melt-quenched amorphous InGaZnO4 (quench rate 270 K/ps), Ga atom (bonded to 4 O; 3.98 Å from the defect) at interstitial H (charge -1; as H on metal; nearest metals Ga at 1.7 Å, Zn at 1.8 Å, Zn at 2.6 Å, In at 3.0 Å and Ga at 3.1 Å) / DFT (r2SCAN) (remark: not checked against measurements; a learned potential made the glass; usually not the lowest form at this charge; without the cell's charged background, about 0.2 eV higher per unit of positive charge; with the core hole its sign may differ) / initial-state Ga 1s core-level binding energy shift relative to the Ga average in the defect-free film: 0.04 eV / Ga 1s BE shift (initial state only, same atom, defective minus pristine): -0.09 eV
glassy Ga2O3, Ga atom (bonded to 5 O; 2.41 Å from the defect) at an O vacancy (charge 0; the missing O was bonded to 3 Ga; nearest metals Ga at 1.3 Å, Ga at 1.7 Å, Ga at 2.4 Å, Ga at 3.3 Å and Ga at 3.7 Å) / DFT (r2SCAN) (remark: not checked against measurements; a learned potential made the glass; with the core hole its sign may differ) / initial-state Ga 1s core-level binding energy shift relative to the Ga average in the defect-free film: 0.19 eV / Ga 1s BE shift (initial state only, same atom, defective minus pristine): 0.37 eV
amorphous In-Ga-Zn oxide (In:Ga:Zn = 1:2:1), Ga atom (bonded to 4 O; 3.50 Å from the defect) at an O vacancy (charge 0; the missing O was bonded to 1 In, 2 Ga and 1 Zn; nearest metals In at 1.4 Å, Ga at 1.8 Å, Zn at 2.5 Å, Ga at 2.5 Å and Ga at 3.5 Å) / DFT (r2SCAN) (remark: not checked against measurements; a learned potential made the glass; with the core hole its sign may differ) / initial-state Ga 1s core-level binding energy shift relative to the Ga average in the defect-free film: -0.30 eV / Ga 1s BE shift (initial state only, same atom, defective minus pristine): 0.01 eV